DFT results

tetragonal Sb2Sr2CaFe2O8 in I4/mmm
functional: LDA+U
DOS near EF (about ±0.4 eV): 0.252 states/eV per atom
spin polarization near the Fermi level: -50.01 %
largest local spin magnetic moment μ_spin: 3.516 μ_B

rhombohedral In6O in R-3m
functional: DFT-PBEsol
DOS near EF (about ±0.4 eV): 0.397 states/eV per atom